* Hf2Au (space group I4/mmm, No. 139), neutral hydrogen interstitial, -0.75% biaxial (001) strain, 27-atom supercell, Hf-rich conditions: r2SCAN formation energy -0.5 eV